Calculated properties

harmonic transition-state theory on optB88-vdW//rev-vdW-DF2 gives the elementary step SiF2N(CH3)2* → N(CH3)2* + SiF2* on NiSi(111) with mixed Ni/Si termination (remark: the same calculation in rev-vdW-DF2 missed its lab check on barriers) a log10(k_1/s⁻¹), forward step, T = 200 °C of 4.7, a log10(k_1/s⁻¹), forward step, T = 300 °C of 6.2, a log10(k_1/s⁻¹), forward step, T = 400 °C of 7.3 and a log10 of the backward rate constant in site⁻¹ s⁻¹ at 300 °C and unit coverages of 5.9. HSE06 (relaxed in HSE06) + transition-state theory with r2SCAN prefactors gives oxygen vacancy (V_O) in low-density amorphous InGaZnO4 (ρ = 4.75 g/cm³) (model 4 (168 atoms/cell)) (remark: a learned potential made the glass; not checked against measurements; corrected for the glass's own relaxation) a log10 defect diffusivity (cm²/s), 100 °C, E_F at conduction band minimum, trapping at q = 0 of -25.9, a log10 defect diffusivity (cm²/s), 200 °C, E_F at conduction band minimum, trapping at q = 0 of -20.6, a log10 defect diffusivity (cm²/s), 300 °C, E_F at conduction band minimum, trapping at q = 0 of -17.3 and a log10 defect diffusivity (cm²/s), 400 °C, E_F at conduction band minimum, trapping at q = 0 of -14.9. ωB97M-V//ωB97X-D3(BJ) predicts that loss of F⁺ from gas-phase SnFI2⁺ leaving neutral SnI2 (remark: not checked against measurements) has a dissociation energy at 0 K of 12.40 eV. ωB97M-V//r2SCAN+rVV10 gives the reaction O-SiMe3* + H2O → O-H* + SiMe3(OH) (inhibitor's displacement; following O-H* + SiMe3(NMe2) → O-SiMe3* + HNMe2; the grafted Si is bonded to one O of the surface) on silanol-terminated SiO2(101) in the α-cristobalite structure, α_OH = 4.9 OH/nm² (single silanols only) (1.63 nm² surface cell) (remark: not checked against measurements) an E_ads before reaction (negative = bound) of -0.62 eV, an energy of the separated products relative to the separated reactants of 0.53 eV, an energy of reaction from isolated reactants to adsorbed products, before any product desorbs of -0.33 eV and a desorption energy E_des (gaseous product) of 0.86 eV.